First-principles data

binary-encounter-Bethe (BEB) theory on Hartree-Fock orbitals with an ωB97M-V threshold run on gaseous IO2, name: iodine dioxide (remark: not checked against measurements; its ionization threshold is unsure) finished: total ionization cross section at an incident electron energy of 12 eV = 0.117 Å², total ionization cross section at an incident electron energy of 15 eV = 0.576 Å², total ionization cross section at an incident electron energy of 20 eV = 1.88 Å², total ionization cross section at an incident electron energy of 30 eV = 3.97 Å², total ionization cross section at an incident electron energy of 50 eV = 5.90 Å², total ionization cross section at an incident electron energy of 70 eV = 6.50 Å²
binary-encounter-Bethe (BEB) theory on Hartree-Fock orbitals with an ωB97M-V threshold run on gaseous c-C4H7F, name: fluorocyclobutane (remark: not checked against measurements) finished: total ionization cross section at an incident electron energy of 12 eV = 0.152 Å², total ionization cross section at an incident electron energy of 15 eV = 0.897 Å², total ionization cross section at an incident electron energy of 20 eV = 2.81 Å², total ionization cross section at an incident electron energy of 30 eV = 6.19 Å², total ionization cross section at an incident electron energy of 50 eV = 9.38 Å², total ionization cross section at an incident electron energy of 70 eV = 10.3 Å²
binary-encounter-Bethe (BEB) theory on Hartree-Fock orbitals with an ωB97M-V threshold run on gaseous GeMe3(O2CH), name: (formato)trimethylgermane (remark: not checked against measurements) finished: total ionization cross section at an incident electron energy of 12 eV = 0.250 Å², total ionization cross section at an incident electron energy of 15 eV = 1.27 Å², total ionization cross section at an incident electron energy of 20 eV = 4.60 Å², total ionization cross section at an incident electron energy of 30 eV = 9.94 Å², total ionization cross section at an incident electron energy of 50 eV = 14.7 Å², total ionization cross section at an incident electron energy of 70 eV = 15.9 Å²
binary-encounter-Bethe (BEB) theory on Hartree-Fock orbitals with an ωB97M-V threshold run on gaseous S(O)H2, name: dihydridooxosulfur (remark: not checked against measurements) finished: total ionization cross section at an incident electron energy of 12 eV = 0.193 Å², total ionization cross section at an incident electron energy of 15 eV = 0.664 Å², total ionization cross section at an incident electron energy of 20 eV = 1.67 Å², total ionization cross section at an incident electron energy of 30 eV = 3.36 Å², total ionization cross section at an incident electron energy of 50 eV = 4.89 Å², total ionization cross section at an incident electron energy of 70 eV = 5.31 Å²
binary-encounter-Bethe (BEB) theory on Hartree-Fock orbitals with an ωB97M-V threshold run on gaseous Si(CH2tBu)Cl3, name: trichloro(neopentyl)silane (remark: not checked against measurements) finished: total ionization cross section at an incident electron energy of 12 eV = 0.152 Å², total ionization cross section at an incident electron energy of 15 eV = 1.88 Å², total ionization cross section at an incident electron energy of 20 eV = 7.39 Å², total ionization cross section at an incident electron energy of 30 eV = 15.6 Å², total ionization cross section at an incident electron energy of 50 eV = 22.5 Å², total ionization cross section at an incident electron energy of 70 eV = 24.0 Å²
binary-encounter-Bethe (BEB) theory on Hartree-Fock orbitals with an ωB97M-V threshold run on gaseous SiH3Me, name: methylsilane (remark: not checked against measurements) finished: total ionization cross section at an incident electron energy of 12 eV = 0.0318 Å², total ionization cross section at an incident electron energy of 15 eV = 0.805 Å², total ionization cross section at an incident electron energy of 20 eV = 2.65 Å², total ionization cross section at an incident electron energy of 30 eV = 5.24 Å², total ionization cross section at an incident electron energy of 50 eV = 7.08 Å², total ionization cross section at an incident electron energy of 70 eV = 7.30 Å²
binary-encounter-Bethe (BEB) theory on Hartree-Fock orbitals with an ωB97M-V threshold run on gaseous ZrH2Cl2, name: dichlorodihydridozirconium (remark: not checked against measurements; Hartree-Fock's electronic state may differ from DFT's) finished: total ionization cross section at an incident electron energy of 12 eV = 0.0909 Å², total ionization cross section at an incident electron energy of 15 eV = 1.30 Å², total ionization cross section at an incident electron energy of 20 eV = 4.28 Å², total ionization cross section at an incident electron energy of 30 eV = 7.84 Å², total ionization cross section at an incident electron energy of 50 eV = 10.4 Å², total ionization cross section at an incident electron energy of 70 eV = 10.9 Å²
binary-encounter-Bethe (BEB) theory on Hartree-Fock orbitals with an ωB97M-V threshold run on gaseous GaCl3(NMe3), name: trichloro(trimethylamine)gallium (remark: not checked against measurements) finished: total ionization cross section at an incident electron energy of 12 eV = 0.156 Å², total ionization cross section at an incident electron energy of 15 eV = 2.18 Å², total ionization cross section at an incident electron energy of 20 eV = 6.82 Å², total ionization cross section at an incident electron energy of 30 eV = 13.8 Å², total ionization cross section at an incident electron energy of 50 eV = 19.8 Å², total ionization cross section at an incident electron energy of 70 eV = 21.1 Å²
binary-encounter-Bethe (BEB) theory on Hartree-Fock orbitals with an ωB97M-V threshold run on gaseous CoCl3, name: cobalt trichloride (remark: not checked against measurements; Hartree-Fock's electronic state may differ from DFT's) finished: total ionization cross section at an incident electron energy of 12 eV = 0.0331 Å², total ionization cross section at an incident electron energy of 15 eV = 0.877 Å², total ionization cross section at an incident electron energy of 20 eV = 3.68 Å², total ionization cross section at an incident electron energy of 30 eV = 7.35 Å², total ionization cross section at an incident electron energy of 50 eV = 10.5 Å², total ionization cross section at an incident electron energy of 70 eV = 11.2 Å²
binary-encounter-Bethe (BEB) theory on Hartree-Fock orbitals with an ωB97M-V threshold run on gaseous InBr3(CO), name: tribromo(carbonyl)indium (remark: not checked against measurements) finished: total ionization cross section at an incident electron energy of 12 eV = 0.728 Å², total ionization cross section at an incident electron energy of 15 eV = 3.51 Å², total ionization cross section at an incident electron energy of 20 eV = 7.73 Å², total ionization cross section at an incident electron energy of 30 eV = 13.0 Å², total ionization cross section at an incident electron energy of 50 eV = 17.0 Å², total ionization cross section at an incident electron energy of 70 eV = 17.6 Å²
binary-encounter-Bethe (BEB) theory on Hartree-Fock orbitals with an ωB97M-V threshold run on gaseous NCl2Br, name: bromodichloroamine (remark: not checked against measurements) finished: total ionization cross section at an incident electron energy of 12 eV = 0.256 Å², total ionization cross section at an incident electron energy of 15 eV = 1.58 Å², total ionization cross section at an incident electron energy of 20 eV = 4.20 Å², total ionization cross section at an incident electron energy of 30 eV = 7.85 Å², total ionization cross section at an incident electron energy of 50 eV = 10.9 Å², total ionization cross section at an incident electron energy of 70 eV = 11.4 Å²
binary-encounter-Bethe (BEB) theory on Hartree-Fock orbitals with an ωB97M-V threshold run on gaseous IrO4, name: iridium tetroxide (remark: not checked against measurements; its ionization threshold is unsure; Hartree-Fock's electronic state may differ from DFT's) finished: total ionization cross section at an incident electron energy of 12 eV = 0.0432 Å², total ionization cross section at an incident electron energy of 15 eV = 0.386 Å², total ionization cross section at an incident electron energy of 20 eV = 1.48 Å², total ionization cross section at an incident electron energy of 30 eV = 4.14 Å², total ionization cross section at an incident electron energy of 50 eV = 7.00 Å², total ionization cross section at an incident electron energy of 70 eV = 8.12 Å²
binary-encounter-Bethe (BEB) theory on Hartree-Fock orbitals with an ωB97M-V threshold run on gaseous GeOF, name: fluorooxogermanium (remark: not checked against measurements; its ionization threshold is unsure) finished: total ionization cross section at an incident electron energy of 12 eV = 0.0832 Å², total ionization cross section at an incident electron energy of 15 eV = 0.415 Å², total ionization cross section at an incident electron energy of 20 eV = 1.21 Å², total ionization cross section at an incident electron energy of 30 eV = 2.77 Å², total ionization cross section at an incident electron energy of 50 eV = 4.24 Å², total ionization cross section at an incident electron energy of 70 eV = 4.74 Å²
binary-encounter-Bethe (BEB) theory on Hartree-Fock orbitals with an ωB97M-V threshold run on gaseous RuHCl2, name: dichlorohydridoruthenium (remark: not checked against measurements; Hartree-Fock's electronic state may differ from DFT's) finished: total ionization cross section at an incident electron energy of 12 eV = 0.225 Å², total ionization cross section at an incident electron energy of 15 eV = 1.49 Å², total ionization cross section at an incident electron energy of 20 eV = 4.20 Å², total ionization cross section at an incident electron energy of 30 eV = 7.75 Å², total ionization cross section at an incident electron energy of 50 eV = 10.6 Å², total ionization cross section at an incident electron energy of 70 eV = 11.1 Å²
binary-encounter-Bethe (BEB) theory on Hartree-Fock orbitals with an ωB97M-V threshold run on gaseous SF3, name: sulfur trifluoride (remark: not checked against measurements) finished: total ionization cross section at an incident electron energy of 12 eV = 0.0306 Å², total ionization cross section at an incident electron energy of 15 eV = 0.170 Å², total ionization cross section at an incident electron energy of 20 eV = 0.650 Å², total ionization cross section at an incident electron energy of 30 eV = 2.25 Å², total ionization cross section at an incident electron energy of 50 eV = 4.20 Å², total ionization cross section at an incident electron energy of 70 eV = 5.06 Å²
binary-encounter-Bethe (BEB) theory on Hartree-Fock orbitals with an ωB97M-V threshold run on gaseous GeCl3(O2CH), name: trichloro(formato)germane (remark: not checked against measurements) finished: total ionization cross section at an incident electron energy of 12 eV = 0.133 Å², total ionization cross section at an incident electron energy of 15 eV = 1.24 Å², total ionization cross section at an incident electron energy of 20 eV = 4.53 Å², total ionization cross section at an incident electron energy of 30 eV = 9.62 Å², total ionization cross section at an incident electron energy of 50 eV = 14.2 Å², total ionization cross section at an incident electron energy of 70 eV = 15.4 Å²
binary-encounter-Bethe (BEB) theory on Hartree-Fock orbitals with an ωB97M-V threshold run on gaseous Pd(O2CH)2, name: bis(formato)palladium (remark: not checked against measurements; Hartree-Fock's electronic state may differ from DFT's) finished: total ionization cross section at an incident electron energy of 12 eV = 0.251 Å², total ionization cross section at an incident electron energy of 15 eV = 0.933 Å², total ionization cross section at an incident electron energy of 20 eV = 3.01 Å², total ionization cross section at an incident electron energy of 30 eV = 7.07 Å², total ionization cross section at an incident electron energy of 50 eV = 11.2 Å², total ionization cross section at an incident electron energy of 70 eV = 12.7 Å²
binary-encounter-Bethe (BEB) theory on Hartree-Fock orbitals with an ωB97M-V threshold run on gaseous Ge(tBu)Cl3, name: (tert-butyl)trichlorogermane (remark: not checked against measurements) finished: total ionization cross section at an incident electron energy of 12 eV = 0.216 Å², total ionization cross section at an incident electron energy of 15 eV = 1.88 Å², total ionization cross section at an incident electron energy of 20 eV = 6.92 Å², total ionization cross section at an incident electron energy of 30 eV = 14.3 Å², total ionization cross section at an incident electron energy of 50 eV = 20.5 Å², total ionization cross section at an incident electron energy of 70 eV = 21.7 Å²
binary-encounter-Bethe (BEB) theory on Hartree-Fock orbitals with an ωB97M-V threshold run on gaseous C2F5I, name: pentafluoroiodoethane (remark: not checked against measurements) finished: total ionization cross section at an incident electron energy of 12 eV = 0.568 Å², total ionization cross section at an incident electron energy of 15 eV = 1.62 Å², total ionization cross section at an incident electron energy of 20 eV = 3.18 Å², total ionization cross section at an incident electron energy of 30 eV = 6.44 Å², total ionization cross section at an incident electron energy of 50 eV = 9.90 Å², total ionization cross section at an incident electron energy of 70 eV = 11.2 Å²
binary-encounter-Bethe (BEB) theory on Hartree-Fock orbitals with an ωB97M-V threshold run on gaseous WF5(NEtMe), name: (ethylmethylamido)pentafluorotungsten (remark: not checked against measurements; Hartree-Fock's electronic state may differ from DFT's) finished: total ionization cross section at an incident electron energy of 12 eV = 0.202 Å², total ionization cross section at an incident electron energy of 15 eV = 0.568 Å², total ionization cross section at an incident electron energy of 20 eV = 2.54 Å², total ionization cross section at an incident electron energy of 30 eV = 7.88 Å², total ionization cross section at an incident electron energy of 50 eV = 13.6 Å², total ionization cross section at an incident electron energy of 70 eV = 15.8 Å²
binary-encounter-Bethe (BEB) theory on Hartree-Fock orbitals with an ωB97M-V threshold run on gaseous NbF4(NHMe), name: tetrafluoro(methylamido)niobium (remark: not checked against measurements; Hartree-Fock's electronic state may differ from DFT's) finished: total ionization cross section at an incident electron energy of 12 eV = 0.166 Å², total ionization cross section at an incident electron energy of 15 eV = 0.486 Å², total ionization cross section at an incident electron energy of 20 eV = 1.75 Å², total ionization cross section at an incident electron energy of 30 eV = 5.36 Å², total ionization cross section at an incident electron energy of 50 eV = 9.18 Å², total ionization cross section at an incident electron energy of 70 eV = 10.8 Å²
binary-encounter-Bethe (BEB) theory on Hartree-Fock orbitals with an ωB97M-V threshold run on gaseous AlOF, name: fluorooxoaluminium (remark: not checked against measurements) finished: total ionization cross section at an incident electron energy of 12 eV = 0.277 Å², total ionization cross section at an incident electron energy of 15 eV = 0.927 Å², total ionization cross section at an incident electron energy of 20 eV = 1.91 Å², total ionization cross section at an incident electron energy of 30 eV = 3.50 Å², total ionization cross section at an incident electron energy of 50 eV = 4.93 Å², total ionization cross section at an incident electron energy of 70 eV = 5.37 Å²
binary-encounter-Bethe (BEB) theory on Hartree-Fock orbitals with an ωB97M-V threshold run on gaseous CdCl2, name: cadmium dichloride (remark: not checked against measurements) finished: total ionization cross section at an incident electron energy of 12 eV = 0.110 Å², total ionization cross section at an incident electron energy of 15 eV = 1.49 Å², total ionization cross section at an incident electron energy of 20 eV = 3.87 Å², total ionization cross section at an incident electron energy of 30 eV = 6.98 Å², total ionization cross section at an incident electron energy of 50 eV = 9.65 Å², total ionization cross section at an incident electron energy of 70 eV = 10.2 Å²
binary-encounter-Bethe (BEB) theory on Hartree-Fock orbitals with an ωB97M-V threshold run on gaseous Al(vinyl)Cl2, name: dichloro(vinyl)aluminium (remark: not checked against measurements) finished: total ionization cross section at an incident electron energy of 12 eV = 0.166 Å², total ionization cross section at an incident electron energy of 15 eV = 1.58 Å², total ionization cross section at an incident electron energy of 20 eV = 4.79 Å², total ionization cross section at an incident electron energy of 30 eV = 9.15 Å², total ionization cross section at an incident electron energy of 50 eV = 12.6 Å², total ionization cross section at an incident electron energy of 70 eV = 13.2 Å²